Relaxed structures from a DFT study of a Si dangling bond (backed by three O) near the interface of SiO2 on Si(001) (model 3)

They can include metastable forms and reference structures, such as a clean host or a free molecule. Learned potentials proposed many of the starting structures, and made any amorphous part.

A reaction's end (H9NO69Si133), relaxed in HSE06:
212
Lattice="10.8886 0 0 0 10.8886 0 0.5359 0.1607 30.0152" pbc="T T T"
O 2.824 8.193 0.192
O 8.314 2.722 0.272
Si 4.4 4.122 0.645
Si 1.663 7.113 0.641
Si 1.302 1.272 0.711
Si 3.941 9.317 0.654
Si 7.246 1.576 0.787
Si 9.436 3.782 0.85
Si 7.474 7.393 0.796
Si 9.166 9.118 0.752
Si 2.826 5.419 1.869
Si 2.831 0.032 1.991
Si 8.333 5.527 1.991
Si 0.098 8.22 1.997
Si 5.59 8.213 1.962
Si 5.672 2.78 2.068
Si 8.303 10.853 2.101
Si 0.049 2.604 2.171
Si 4.229 1.39 3.341
Si 1.491 4.08 3.323
Si 4.229 6.768 3.278
Si 6.984 4.171 3.41
Si 9.722 6.797 3.395
Si 1.461 9.574 3.371
Si 6.85 9.571 3.418
Si 9.632 1.271 3.525
Si 2.859 8.155 4.648
Si 2.858 2.741 4.7
Si 0.17 5.43 4.74
Si 5.561 5.474 4.734
Si 8.284 8.172 4.699
Si 5.538 0.045 4.771
Si 8.294 2.742 4.762
Si 0.144 10.854 4.827
Si 1.505 1.381 6.098
Si 6.919 1.396 6.113
Si 4.211 4.097 6.08
Si 9.684 4.078 6.101
Si 1.526 6.813 6.069
Si 6.933 6.828 6.088
Si 4.18 9.521 6.067
Si 9.632 9.498 6.116
Si 8.301 5.443 7.427
Si 2.865 5.458 7.449
Si 0.133 8.143 7.433
Si 5.561 8.188 7.439
Si 2.841 10.886 7.441
Si 0.14 2.719 7.467
Si 5.564 2.75 7.454
Si 8.287 10.901 7.452
Si 4.202 1.374 8.78
Si 9.652 1.361 8.827
Si 1.507 4.083 8.805
Si 6.945 4.095 8.806
Si 4.221 6.821 8.82
Si 9.669 6.785 8.789
Si 1.472 9.523 8.794
Si 6.912 9.552 8.806
Si 11.025 5.426 10.15
Si 8.288 8.152 10.11
Si 5.546 10.932 10.149
Si 2.872 2.727 10.16
Si 8.286 2.73 10.184
Si 5.595 5.454 10.165
Si 2.836 8.183 10.167
Si 11.015 10.873 10.168
Si 1.516 1.35 11.502
Si 6.875 1.396 11.539
Si 4.244 4.087 11.525
Si 9.673 4.088 11.531
Si 1.497 6.772 11.51
Si 6.96 6.814 11.518
Si 9.623 9.492 11.482
Si 4.185 9.587 11.509
Si 11.055 2.705 12.837
Si 10.956 8.087 12.822
Si 5.573 8.219 12.794
Si 8.213 10.837 12.796
Si 2.906 5.448 12.876
Si 8.317 5.451 12.901
Si 2.847 10.922 12.932
Si 5.558 2.772 12.974
Si 9.601 1.311 14.048
Si 1.431 9.436 14.116
Si 1.557 4.047 14.202
Si 4.277 6.89 14.186
Si 6.877 9.518 14.234
Si 6.964 4.16 14.324
Si 9.653 6.786 14.313
Si 4.195 1.405 14.365
Si 10.873 10.744 15.368
Si 8.376 2.673 15.5
Si 2.818 8.174 15.505
Si 11.097 5.38 15.558
Si 5.755 5.754 15.632
Si 8.235 8.176 15.621
Si 3.029 2.964 15.738
Si 5.577 10.896 15.654
O 1.04 0.848 16.131
Si 10.105 3.64 16.753
Si 4.205 4.62 16.838
Si 7.262 1.15 16.891
Si 1.784 6.552 16.855
Si 4.007 9.628 16.881
Si 9.378 9.743 16.865
Si 0.808 2.001 17.241
O 2.322 2.598 17.226
Si 6.891 7.122 17.245
O 3.004 5.601 17.394
O 8.34 10.905 17.398
H 3.096 10.564 17.593
O 5.007 4.001 18.111
H 9.691 4.036 18.11
O 6.745 1.998 18.187
O 1.051 7.194 18.156
O 9.975 8.979 18.187
Si 5.374 8.534 18.386
O 11.194 1.251 18.583
Si 6.3 3.399 18.854
O 7.542 4.448 18.884
O 9.539 6.426 18.916
Si 10.597 7.662 18.903
Si 7.968 6.01 19.114
O 6.008 9.799 19.245
O 4.762 7.523 19.536
Si 10.917 1.219 20.166
O 5.832 3.115 20.356
O 11.023 8.104 20.395
O 9.332 1.154 20.544
O 4.686 0.773 20.737
O 7.717 6.299 20.707
Si 5.669 10.386 20.721
O 0.657 2.567 20.756
O 0.693 10.74 20.75
O 3.248 2.905 20.996
Si 4.57 7.671 21.142
Si 4.723 2.32 21.207
O 1.649 4.958 21.332
Si 10.927 9.387 21.364
O 7.047 10.87 21.387
O 3.048 7.272 21.501
O 4.923 9.204 21.543
Si 1.803 3.349 21.565
O 9.356 9.673 21.645
Si 8.603 0.214 21.654
O 5.54 6.7 21.982
Si 7.026 6.107 22.167
Si 2.335 6.061 22.296
O 6.963 4.553 22.63
O 5.21 2.505 22.739
O 0.791 9.071 22.745
O 8.769 0.889 23.107
O 1.575 2.937 23.106
O 3.472 5.257 23.119
O 7.764 6.938 23.347
O 1.279 6.613 23.373
Si 6.186 3.487 23.58
H 1.994 3.443 23.809
H 1.639 10.898 23.819
Si 0.681 7.998 23.95
H 10.995 0.306 24.202
O 10.036 7.754 24.318
O 7.202 2.552 24.409
Si 8.078 1.204 24.529
N 1.045 0.309 24.58
H 1.261 1.284 24.724
O 5.309 4.316 24.656
Si 3.923 5.132 24.656
Si 8.589 7.216 24.714
O 7.168 10.816 24.968
O 1.481 8.486 25.237
O 2.723 4.264 25.331
O 4.1 6.575 25.324
O 8.722 5.822 25.543
O 9.296 1.488 25.552
O 7.927 8.367 25.65
O 5.419 8.837 25.776
H 3.038 10.502 25.924
Si 6.865 9.555 25.952
O 0.728 2.781 26.21
Si 2.154 9.432 26.377
Si 4.518 7.659 26.458
Si 2.034 3.625 26.647
Si 10.139 2.264 26.686
O 9.321 3.623 27.039
Si 8.966 5.208 27.022
O 3.206 8.35 27.08
O 3.126 2.658 27.334
O 5.329 4.145 27.439
O 1.081 9.942 27.489
O 6.927 10.18 27.453
O 1.66 4.827 27.642
O 5.377 6.826 27.563
O 10.192 6.036 27.709
O 5.357 1.44 27.764
O 10.365 1.189 27.878
O 7.605 5.409 27.858
Si 4.576 2.828 28.025
Si 6.022 5.453 28.124
Si 6.147 0.232 28.515
Si 11.057 10.754 28.539
Si 0.577 5.551 28.592
O 9.957 9.748 29.194
O 1.353 6.745 29.347
O 5.106 10.195 29.338
H 7.72 7.306 29.383
O 7.205 0.943 29.499
O 4.412 3.131 29.608
O 10.902 4.462 29.632
O 5.768 5.359 29.728
O 1.027 0.333 29.825
H 2.391 2.402 29.78

A reaction's end (H9NO69Si133), relaxed in HSE06:
212
Lattice="10.8886 0 0 0 10.8886 0 0.5359 0.1607 30.0152" pbc="T T T"
O 2.858 8.202 0.17
O 8.344 2.739 0.283
Si 4.413 4.145 0.636
Si 1.69 7.123 0.618
Si 1.282 1.264 0.693
Si 3.986 9.309 0.666
Si 7.279 1.588 0.787
Si 7.474 7.388 0.818
Si 9.154 9.116 0.768
Si 9.459 3.801 0.867
Si 2.84 5.433 1.869
Si 2.838 0.034 1.965
Si 8.343 5.53 2.01
Si 0.112 8.221 1.978
Si 5.601 8.205 1.997
Si 5.685 2.789 2.052
Si 8.312 10.861 2.116
Si 0.071 2.612 2.176
Si 4.236 1.397 3.323
Si 1.508 4.09 3.326
Si 4.236 6.765 3.297
Si 6.992 4.168 3.415
Si 9.74 6.806 3.397
Si 1.475 9.575 3.358
Si 6.862 9.58 3.435
Si 9.65 1.278 3.531
Si 2.873 2.746 4.698
Si 0.183 5.436 4.744
Si 5.573 5.47 4.745
Si 2.865 8.162 4.652
Si 8.3 8.179 4.706
Si 5.539 0.057 4.77
Si 8.306 2.744 4.768
Si 0.162 10.854 4.825
Si 1.519 1.384 6.097
Si 6.926 1.4 6.117
Si 4.222 4.096 6.09
Si 9.694 4.083 6.104
Si 1.534 6.819 6.076
Si 6.946 6.831 6.091
Si 4.188 9.529 6.07
Si 9.648 9.505 6.122
Si 8.312 5.447 7.433
Si 0.143 8.148 7.442
Si 5.571 8.193 7.439
Si 2.85 10.891 7.446
Si 0.151 2.722 7.467
Si 5.575 2.752 7.463
Si 2.875 5.462 7.455
Si 8.296 10.905 7.455
Si 4.211 1.376 8.788
Si 9.662 1.366 8.83
Si 1.515 4.086 8.809
Si 6.956 4.1 8.814
Si 4.231 6.827 8.824
Si 9.678 6.789 8.797
Si 1.483 9.528 8.802
Si 6.921 9.555 8.81
Si 8.295 8.155 10.116
Si 2.88 2.73 10.166
Si 8.297 2.734 10.191
Si 11.034 5.428 10.157
Si 5.604 5.46 10.171
Si 2.847 8.188 10.174
Si 5.555 10.933 10.156
Si 11.024 10.879 10.174
Si 1.523 1.356 11.51
Si 6.884 1.399 11.544
Si 4.252 4.093 11.529
Si 9.682 4.091 11.542
Si 1.506 6.775 11.516
Si 6.968 6.818 11.528
Si 9.631 9.496 11.486
Si 4.195 9.59 11.519
Si 10.962 8.089 12.826
Si 5.581 8.221 12.808
Si 8.221 10.839 12.801
Si 11.064 2.709 12.85
Si 2.913 5.451 12.884
Si 8.325 5.455 12.912
Si 2.853 10.926 12.94
Si 5.566 2.777 12.976
Si 9.607 1.311 14.055
Si 1.434 9.438 14.122
Si 1.565 4.054 14.216
Si 4.282 6.891 14.198
Si 6.891 9.52 14.244
Si 6.971 4.161 14.332
Si 9.661 6.792 14.323
Si 4.203 1.414 14.368
Si 10.879 10.746 15.379
Si 8.384 2.675 15.508
Si 2.816 8.175 15.513
Si 11.105 5.388 15.572
Si 5.762 5.754 15.643
Si 8.249 8.181 15.639
Si 3.039 2.97 15.749
Si 5.588 10.906 15.652
O 1.049 0.866 16.117
Si 10.111 3.645 16.763
Si 7.271 1.153 16.9
Si 4.21 4.626 16.855
Si 1.785 6.561 16.881
Si 4.013 9.639 16.864
Si 9.392 9.747 16.891
Si 0.817 2.003 17.243
O 2.33 2.6 17.235
Si 6.903 7.117 17.256
O 3.006 5.606 17.408
O 8.345 10.907 17.411
H 3.107 10.571 17.591
O 5.011 4.012 18.13
H 9.687 4.041 18.117
O 6.748 2.005 18.19
O 1.053 7.198 18.188
O 9.984 8.986 18.218
Si 5.364 8.53 18.364
O 11.203 1.232 18.572
Si 6.298 3.397 18.873
O 7.54 4.448 18.922
Si 10.605 7.673 18.946
O 9.542 6.439 18.956
Si 7.973 6.012 19.141
O 5.991 9.785 19.24
O 4.709 7.52 19.488
Si 10.907 1.203 20.153
O 5.818 3.083 20.366
O 11.034 8.116 20.441
O 9.316 1.125 20.498
O 0.636 2.555 20.746
O 7.714 6.304 20.734
Si 5.653 10.353 20.722
O 4.671 0.742 20.758
O 0.697 10.744 20.757
O 3.236 2.888 21.006
Si 4.52 7.638 21.095
Si 4.707 2.292 21.22
O 1.594 4.908 21.398
Si 10.938 9.407 21.409
O 7.037 10.825 21.382
O 2.998 7.235 21.455
O 4.903 9.157 21.528
Si 8.591 0.211 21.634
Si 1.783 3.296 21.59
O 9.363 9.683 21.674
O 5.471 6.626 21.903
Si 6.961 6.076 22.157
Si 2.308 6.042 22.299
O 6.936 4.518 22.612
O 5.196 2.473 22.754
O 0.796 9.127 22.808
O 8.739 0.952 23.054
O 1.576 2.798 23.112
O 3.462 5.25 23.108
O 1.295 6.638 23.393
O 7.585 6.915 23.392
Si 6.17 3.466 23.586
H 1.961 3.298 23.837
Si 0.596 7.984 23.937
O 9.925 7.687 24.091
O 7.191 2.551 24.434
Si 8.097 1.215 24.502
Si 3.907 5.127 24.642
O 5.293 4.311 24.652
Si 8.53 7.194 24.674
O 7.202 10.809 24.935
H 2.188 0.458 25.053
H 3.642 10.548 25.114
O 2.704 4.266 25.316
O 4.087 6.584 25.298
O 1.176 8.418 25.359
O 9.33 1.482 25.51
O 8.734 5.822 25.523
O 7.955 8.364 25.648
N 2.749 10.681 25.56
O 5.444 8.853 25.744
Si 6.901 9.562 25.933
O 0.767 2.705 26.203
Si 4.527 7.677 26.41
Si 2.027 9.378 26.356
Si 2.045 3.599 26.633
Si 10.151 2.257 26.659
O 9.354 3.633 27.005
Si 8.98 5.217 27.004
O 3.207 8.422 26.975
O 3.176 2.679 27.311
O 5.362 4.156 27.434
O 6.96 10.195 27.427
O 5.361 6.844 27.536
O 0.981 9.927 27.474
O 1.641 4.791 27.628
O 10.203 6.042 27.703
O 5.412 1.458 27.798
O 7.616 5.435 27.836
O 10.321 1.188 27.868
H 3.092 0.423 27.992
Si 4.61 2.841 28.027
Si 6.032 5.478 28.108
Si 6.213 0.238 28.522
Si 10.991 10.753 28.549
Si 0.591 5.554 28.581
H 3.134 10.942 28.631
O 9.897 9.741 29.201
O 1.403 6.747 29.307
H 7.718 7.307 29.403
O 5.243 10.16 29.382
O 7.288 0.953 29.481
O 4.407 3.159 29.602
H 2.366 2.372 29.737
O 10.917 4.498 29.653
O 5.771 5.388 29.711
O 0.934 0.337 29.854
